* thermal ALD of Ru on Ru(0001) from RuOF4, then CH3CH2I, then H2, doses: 10 Pa for 2 s then 100 Pa for 10 s then 100 Pa for 10 s, with 5 s purges: a mean-field microkinetic model on rev-vdW-DF2 (worse than guessing on published processes) (remark: this model missed its lab check; no growth of Ru; that may be false, as this functional puts deposition too far uphill) net growth per cycle (GPC) of Ru at 200 °C 0.00 atoms/nm²